crystal & symmetry & case & functional & remark & result \\
\hline
gas-phase oxidative addition Pt(acac)2 + SiH4 → PtH(SiH3)(acac)2 & - & acac: acetylacetonate & transition-state theory with Eckart tunneling on PBE0-D3(BJ)//ωB97X-D3(BJ) & the same calculation in ωB97M-V missed its lab check on rates; may be far slower at low pressure & log10 of the rate constant in cm³ molecule⁻¹ s⁻¹ (100 °C, high-pressure limit) -27.1; log10 of the rate constant in cm³ molecule⁻¹ s⁻¹ (200 °C, high-pressure limit) -23.9; log10 of the rate constant in cm³ molecule⁻¹ s⁻¹ (300 °C, high-pressure limit) -21.8; log10 of the rate constant in cm³ molecule⁻¹ s⁻¹ (400 °C, high-pressure limit) -20.3 \\
surface reaction Al(N(CH3)2)(C2H5)(ads) → Al(C2H5)(ads) + N(CH3)2(ads) on Al-terminated γ-TiAl(110) & - & - & optB88-vdW//rev-vdW-DF2 & the same calculation in rev-vdW-DF2 missed its lab check & activation barrier from the adsorbed reactant 0.72 eV \\
Cu & Fm-3m & cleavage through a sheet of Sn on Cu sites in the (100) plane, 3.92 Sn per nm² or 1 per 4 primitive cells of the plane, neutral cell, cut between atomic planes 1.79 Å apart, with Sn on the relaxed surface after cleaving & r²SCAN & - & work function (of the face with Sn) 4.50 eV \\
single MoS2 sheet & - & one impact of a neutral 25 eV He atom, incident along the normal, aimed at a point 0.1 Å from the highest Mo atom, on a line that passes 1.77 Å from S at the top and 1.80 Å from S at the top, slab at 0 K, depths below the host's highest atom, negative above it & r2SCAN molecular dynamics & one trajectory, not a mean & kinetic energy of the projectile (at 12.5 fs) 12.98 eV; kinetic energy of the projectile (at 14.9 fs) 17.35 eV; kinetic energy of the projectile (at 17.1 fs) 20.06 eV; kinetic energy of the projectile (at 19.1 fs) 21.04 eV; kinetic energy of the projectile (at 21.2 fs) 21.29 eV \\
clean Ge/Si(001)-(2×1) surface with three Ge layers on top & - & reaction SiHCl3(g) → SiHCl2* + Cl* (dissociative adsorption; the two halves go to the two atoms of one dimer) at whichever two nearby dimer atoms give the lowest path (bare Ge and bare Ge), 2.36 nm² surface cell & r2SCAN+rVV10 & - & length of the new Si-Ge bond in the product 2.36 Å; length of the new Cl-Ge bond in the product 2.20 Å \\
titanium disilicide (TiSi2) & Cmcm & V_Ti-V_Si divacancy & r²SCAN & not checked against measurements; a lower path may exist & migration volume (along b) 3.6 Å³; Vineyard attempt frequency (along b) 110 THz; magnitude of the saddle's imaginary frequency (along b) 5.0 THz \\
methylated amorphous SiO2 as a model for SiOCH, with 2.8 Si–CH3 nm⁻² and 1.4 OH nm⁻² & - & reaction PhSH → SPh* + H* (by S-H scission, opening one of the surface's Si-O bonds; PhSH = benzenethiol), 1.45 nm² supercell & optB88-vdW//r2SCAN+rVV10 & r2SCAN+rVV10 missed its lab check on barriers; one patch of a glass that a learned potential made; the saddle may be that of another motion; the slab may have a lower form & activation barrier (from the adsorbed state) 2.24 eV; transition-state energy (relative to the separated reactants) 1.22 eV \\
GaN constrained to the flat-layered hexagonal structure with Sc (50% of total cations) progressively filling consecutive cation layers stacked along [0001] & - & Ga24Sc24N48 periodic cell, no epitaxial constraint, relaxed lattice & r2SCAN+rVV10 & - & mean Bader charge of Sc 1.89 e; mean Bader charge of Ga 1.65 e; mean Bader charge of N -1.77 e \\
short-circuited SrRuO3/BaTiO3/SrRuO3 (001) capacitor with a tetragonal P4mm film and SrO-terminated electrodes & - & 17 cation planes thick, ending in TiO2, cubic perovskite SrRuO3 strained to fit the film, abrupt single-domain model, with Hf in place of all the outermost cations at its top interface, polarized toward the top interface & r2SCAN+rVV10 & not checked against measurements & out-of-plane electric field in the film (negative if it opposes the polarization) -2.2 MV/cm \\
GaF3 + BCl3 → GaClF2 + BCl2F (gas-phase ligand exchange) & - & - & ωB97X-D3(BJ) & - & Ga-F distance (reacting bond in the first reactant) 1.73 Å; Ga-F Mayer bond order (reacting bond in the first reactant) 1.06; Hirshfeld charge on the Ga in the first reactant 0.83 e; B-Cl distance (reacting bond in the second reactant) 1.74 Å; B-Cl Mayer bond order (reacting bond in the second reactant) 1.33; Hirshfeld charge on the B in the second reactant 0.16 e \\
Lu6MoSb2 & P-62m & structure optimized with r2SCAN & HSE06 + Boltzmann transport with a constant mean free path & not checked against measurements; without dispersion, so weakly bound layers or chains may lie too far apart & transverse orbital magnetoresistance Δρ/ρ (averaged over three axes, with field times mean free path at 100 T nm) 5.3 %; transverse orbital magnetoresistance Δρ/ρ (averaged over three axes, with field times mean free path at 1000 T nm) 210 %; longitudinal orbital magnetoresistance Δρ/ρ (averaged over three axes, with field times mean free path at 100 T nm) 2.0 %; longitudinal orbital magnetoresistance Δρ/ρ (averaged over three axes, with field times mean free path at 1000 T nm) 30 % \\
SrBi3 & Pm-3m & structure optimized with r2SCAN & r2SCAN with spin–orbit coupling & without dispersion, so weakly bound layers or chains may lie too far apart & mean Fermi velocity 8.76 ×10⁵ m/s \\